First-principles data

With transition-state theory on rev-vdW-DF2//r²SCAN+rVV10, we obtain for the reaction [C2H3O2]* + MoO2Cl2 → Cl* + [C2H3O2]MoO2Cl at a full inhibitor layer of acetic acid (bound by AcOH + OH* → C2H3O2* + H2O; 3.4 per nm²), less one molecule per cell, on amorphous WO3 with 4.1 OH per nm² (a model of tungsten's native oxide) (1.46 nm² cell, gas at 10 Pa) (remark: not checked against measurements; from a constrained structure, not a true saddle; one patch of a glass that a learned potential made; with estimated vibrations) a log k (base 10, k in s⁻¹) for the surface reaction from the adsorbed state at 400 °C of -2.4. With transition-state theory on HSE06-D3(BJ)//r²SCAN+rVV10, we obtain for the reaction O-H* + Ru(tmm)(CO)3 → O-Ru(CO)3(tmm·H)* (Ru(tmm)(CO)3 = tricarbonyl(trimethylenemethane)ruthenium) at a full inhibitor layer of butylphosphonic acid (bound by BuPO3H2 + OH* → PC4H10O3* + H2O; 5.4 per nm²), less one molecule per cell, on a-Al2O3 (7.2 OH/nm²) (1.11 nm² periodic slab, gas held at 10 Pa) (remark: not checked against measurements; from a constrained structure, not a true saddle; one patch of a glass that a learned potential made; the reference layer relaxed to a lower form; the slab has a lower form; with estimated vibrations) a log k (base 10, k in s⁻¹) for the surface reaction from the adsorbed state at 250 °C of -57.7. With transition-state theory on optB88-vdW//r²SCAN+rVV10, we obtain for the reaction RuO4 → RuO4* (in which the surface's Si-N bond parts) at a full inhibitor layer of 1,2,4-triazole (bound by triazole + NH2* → C2H2N3* + NH3; 3.4 per nm²), less one molecule per cell, on non-crystalline Si3N4 with 4.3 surface NH2 and 4.3 surface NH per square nanometer (1.16 nm² periodic slab, gas held at 10 Pa) (remark: not checked against measurements; from a constrained structure, not a true saddle; its edge-sharing tetrahedra may be unusually reactive; one patch of a glass that a learned potential made; the slab has a lower form; with estimated vibrations) a log k (base 10, k in s⁻¹) for the surface reaction from the adsorbed state at 250 °C of -21.7. Calculations on the reaction SiH2Cl2 → SiH2Cl* + Cl* (opening one of the surface's Si-Ge bonds) on dimerized (100) face of Si0.5Ge0.5 (2×1 reconstruction, every dimer atom singly Cl-terminated) (1.22 nm² periodic slab, gas held at 10 Pa) with transition-state theory on rev-vdW-DF2//r²SCAN+rVV10 (remark: this method missed its lab check on sticking probabilities; a lower path may exist; one random arrangement of the alloy; with estimated vibrations) yield a log k (base 10, k in s⁻¹) for the surface reaction from the adsorbed state at 250 °C of -9.7. With transition-state theory on rev-vdW-DF2//r²SCAN+rVV10, we obtain for the reaction C4H12NSi* + H2O → C4H13NOSi + H* at a full inhibitor layer of bis(dimethylamino)dimethylsilane (bound by SiMe2(NMe2)2 + H* → SiC4H12N* + C2H7N; 1.7 per nm²) on a-HfO2 (6.7 OH/nm²) (1.19 nm² periodic slab, gas held at 10 Pa) (remark: r2SCAN+rVV10 missed its lab check on layers' densities and losses; one patch of a glass that a learned potential made; the saddle covers only part of the step; with estimated vibrations) a log k (base 10, k in s⁻¹) for the surface reaction from the adsorbed state at 250 °C of -2.1. Calculations on the reaction O-H* + MoOCl4 → O-MoCl4(OH)* on methylated amorphous SiO2 as a model for SiOCH, with 2.8 Si–CH3 nm⁻² and 1.4 OH nm⁻² (1.45 nm² periodic slab, gas held at 10 Pa) with transition-state theory on ωB97M-V//r²SCAN+rVV10 (remark: r2SCAN+rVV10 missed its lab check on sticking probabilities; one patch of a glass that a learned potential made; the slab may have a lower form; with estimated vibrations) yield a log k (base 10, k in s⁻¹) for the surface reaction from the adsorbed state at 250 °C of -3.5. Calculations on the reaction MoO2Cl2 → MoO2Cl* + Cl* at a full inhibitor layer of ethanol (bound by EtOH → C2H5O* + ½ H2; 5.7 per nm²), less one molecule per cell, on clean Ru(0001) (1.57 nm² periodic slab, gas held at 10 Pa) with transition-state theory on optB88-vdW//r²SCAN+rVV10 (remark: not checked against measurements; from a constrained structure, not a true saddle; the adsorbed precursor is ionized, so this holds only at about one per cell; the inhibitors move aside, over an unknown barrier; the top may be a constrained point on the way into the layer; with estimated vibrations) yield a log k (base 10, k in s⁻¹) for the surface reaction from the adsorbed state at 400 °C of 9.5. With transition-state theory on rev-vdW-DF2//r²SCAN+rVV10, we obtain for the reaction Hf(NMe2)4 → Hf(NMe2)3* + NMe2* (Hf(NMe2)4 = tetrakis(dimethylamido)hafnium) at a full inhibitor layer of hexafluoroacetylacetone (enol) (bound by Hhfac → C5HO2F6* + ½ H2; 2.7 per nm²), less one molecule per cell, on clean Cu(111) (1.48 nm² periodic slab, gas held at 10 Pa) (remark: not checked against measurements; the inhibitors move aside, over an unknown barrier; with estimated vibrations) a log k (base 10, k in s⁻¹) for the surface reaction from the adsorbed state at 250 °C of -8.4.